| Compound | Space group | Case | Functional | Remark | Result |
|---|---|---|---|---|---|
| elpasolite Cs2NaYCl6 | - | - | PBEsol | - | mean high-frequency relative permittivity 2.851; static refractive index n(0) averaged over directions 1.688; birefringence (n_e − n_o) 0.000 |
| PbCaTi2O6 | I-42m | same cell size and shape as PbCaHf2O6 | PBE | doubtful | electron band mass 0.88 m_0 |
| kesterite Cu2ZnSnS4 | - | +1.6% (001) biaxial strain | HSE06 | - | theoretical minimum direct band gap 1.230 eV |
| Sn4S5Se3 | Cm | - | SevenNet-0 (machine-learned potential) | - | mean atomic volume 26 Å^3/atom |